Computed values

According to PBEsol, Ca2InGa [Fm-3m] has a bulk modulus K of 40 GPa. At the r2SCAN level, LiRu7Rh4 [P-6m2] shows a formation energy from the elements of -0.02 eV atom⁻¹. At the HSE06 with spin-orbit coupling level, TlBaPbBiAsF5 [#156] shows a CBM k-linear spin-splitting strength (HSE06+SOC) of 2.51 eV Å, an overall uniaxial spin fraction at the conduction band minimum in HSE06 of 50 %, a HSE06+SOC band gap indirectness (E_dir − Eg) of 0.00 eV, a HSE06-calculated overall uniaxial share of spin polarisation at the valence band edge of 50 %, a HSE06 VBM valley splitting of 0.000 meV and a relative weight of the Rashba component in the HSE06 conduction-band-edge spin texture of 100 %. According to r²SCAN+U, CaCuPt2O6 [#12] has a calculated density of 7.34 g cm⁻³ and a ΔE vs. competing phases of 39 meV atom⁻¹.